First-principles data

GGA-PBEsol predicts that the (11-20) surface of In2PSb [R3m] (6.6 Å film) has an E_vac − E_CBM of 4.6 eV.
GGA-PBEsol gives the InN₃ScY(112̄0) surface [P3m1, #156] (8.3 Å film) an E_vac − E_CBM of 2.8 eV.
PBE0@PBE gives an isolated sheet of ordered W₀.₅Mo₀.₅Se₂ [Pmma, #51] (4 layers) an E_vac − E_CBM of 3.4 eV.
HSE06@PBE gives a (110) surface slab of magnesium monoxide (MgO) (about 8 Å thick) an E_vac − E_CBM of 2.3 eV.
PBE+D2 gives a sheet of GeSb2Se2Te2 [R3m] (1 layer) (remark: doubtful) an E_vac − E_CBM of 5.0 eV.
GGA-PBEsol gives the (11-20) surface of Zn5SeTe4 [R3m] (8.5 Å film) an E_vac − E_CBM of 3.5 eV.
DFT-LDA gives the chalcopyrite silver gallium disulfide(110) surface (7.9 Å film) an E_vac − E_CBM of 4.5 eV.
PW91 gives an isolated sheet of HfSSe an E_vac − E_CBM of 5.0 eV.
r²SCAN predicts that an isolated sheet of ordered CrCl₁.₅Br₁.₅ (remark: doubtful) has an E_vac − E_CBM of 4.8 eV.
PBE0@PBE predicts that the (010) surface of AgTlSe [Pnma] (11.5 Å film) has an E_vac − E_CBM of 3.4 eV.
HSE06@PBE predicts that a (001)-oriented surface of zinc tin trioxide (ZnSnO₃) [C2/m, #12] (12.0 Å film) has an E_vac − E_CBM of 6.0 eV.
GGA-PBEsol gives the ordered Ge₀.₇₅Sn₀.₂₅(112̄0) surface [P3m1, #156] (6.2 Å film, hydrogen-capped) an E_vac − E_CBM of 3.2 eV.
rev-vdW-DF2 predicts that an isolated sheet of Sb₂SnTe₄ [R3̄m, #166] (1 layer) has an E_vac − E_CBM of 4.5 eV.
HSE06@PBE predicts that the perovskite barium zirconium trisulfide(001) surface [Pnma, #62] (3.5 Å film) has an E_vac − E_CBM of 3.4 eV.
SCAN gives the c-elemental silicon(110) surface (7.7 Å film, hydrogen-capped) an E_vac − E_CBM of 3.5 eV.
GGA-PBE predicts that the MnSe₂Zn(112̄0) surface [P3m1, #156] (8.1 Å film) has an E_vac − E_CBM of 4.5 eV.
DFT-LDA gives the (010) surface of AlNbO4 [Pnc2] (11.5 Å film) an E_vac − E_CBM of 4.6 eV.
GGA-PBE gives the (11-20) surface of Rb2O [R-3m] (10.7 Å film) an E_vac − E_CBM of 1.9 eV.
HSE06@PBE predicts that the zinc-blende aluminium arsenide(110) surface (8.0 Å film) has an E_vac − E_CBM of 3.9 eV. Experiment gives AlAs (F-43m) an electron affinity of 3.5 eV (approximate value).
DFT-LDA predicts that a (110)-oriented surface of anatase (titanium(IV) oxide) (5.3 Å film) has an E_vac − E_CBM of 4.7 eV. In experiments on TiO2 (anatase, I41/amd), the electron affinity is 3.9 eV.
GGA-PBEsol gives the hexagonal cadmium(II) telluride(101̄0) surface (4.0 Å film) an E_vac − E_CBM of 3.6 eV. In experiments on CdTe (cubic, F-43m), the electron affinity is 4.4 eV.
DFT-LDA predicts that the Ge₃SSeTe(112̄0) surface [P3m1, #156] (7.9 Å film) has an E_vac − E_CBM of 4.2 eV.
GGA-PBEsol predicts that the ordered Ge₀.₅Si₀.₅O₂(010) surface [Pc, #7] (5.1 Å film) has an E_vac − E_CBM of 4.0 eV.
HSE06@PBE predicts that an isolated sheet of ordered HfSe₀.₇₅S₁.₂₅ [Cm, #8] (2 layers) has an E_vac − E_CBM of 4.9 eV.
DFT-LDA gives an isolated sheet of HfS₅SeSn₂ [Cm, #8] (2 layers) an E_vac − E_CBM of 5.9 eV.
LAK gives the ordered Ga₀.₅Al₀.₅As₀.₅Sb₀.₅(112̄0) surface [P3m1, #156] (8.3 Å film) an E_vac − E_CBM of 3.8 eV.
r²SCAN gives a neutral Te-on-Se antisite in a sheet of Ga4TeSeS2 (32-atom cell) (remark: doubtful) an E_vac − E_CBM of 3.9 eV.
r²SCAN predicts that the orthorhombic silver indium disulfide(010) surface (8.2 Å film) has an E_vac − E_CBM of 4.5 eV.
GGA-PBE predicts that the PbSSnTe(112̄0) surface [R3m, #160] (8.6 Å film) has an E_vac − E_CBM of 3.6 eV.
PBEsol+D3(BJ) gives an isolated sheet of BiSbSe₃ [R3m, #160] (2 layers) an E_vac − E_CBM of 4.9 eV.
GGA-PBE gives a (101̄1)-oriented surface of diindium trisulfide (In₂S₃) [R3̄c, #167] (8.2 Å film) an E_vac − E_CBM of 5.3 eV.
PBEsol+D3(BJ) gives the neutral V_{Te} defect (site 3 of 4) in a sheet of BiSbSeTe₂ (20-atom cell) (remark: doubtful) an E_vac − E_CBM of 4.5 eV.